Calculated properties

At the PET-MAD-S 1.6 (machine-learned potential) level, In6PAs3Sb2 (P3m1, No. 156) (under biaxial strain of -1.2% in the (0001) plane) shows a volume of 29.5 Å³ per atom.

At the TPSS level, LaVO3 (Pm-3m) (on the lattice of NdVO3) (remark: doubtful) shows a spin polarisation near the Fermi level of 71.38 % and a largest spin moment on one atom of 1.545 μB. When unstrained LaVO3 (phase not stated) is measured, the ordered moment is 1.3 μB (for V, C-type antiferromagnetic phase, approximate).

According to PET-OMat-S (machine-learned potential), Y2CN (R-3m, No. 166) has an elastic constant C44 of 84.45 GPa, a Poisson's ratio (Hill average) of 0.263, a longitudinal speed of sound in a polycrystal of 6.498 km/s, a transverse speed of sound in a polycrystal of 3.685 km/s and an elastic Debye temperature of 488.1 K.

According to PET-OMat-S (machine-learned potential), NbSiC2 (P3m1, No. 156) has a bulk modulus of 186 GPa.

At the HSE06@PBE level, a sheet of ordered Hf0.5Zr0.5SSe (under an in-plane biaxial strain of +1%) shows a computed smallest direct gap of 1.732 eV.

At the DFT (PBEsol) level, KLaHf2O6 (Fm-3m, No. 225) (at 8 gigapascals) shows a volume of 13.1 Å³ per atom.

According to HSE06 hybrid DFT, CuCrHfSe4 (P2/m, No. 10) (remark: doubtful: the step to a band edge, which was taken from another method's bands, may not hold here) has a computed band gap of 0.68 eV.

At the DFT (PBEsol) level, Li4RuIrO6 (C2, No. 5) (under biaxial strain of +2.4% in the (010) plane) shows a largest spin moment on one atom of 1.285 μB.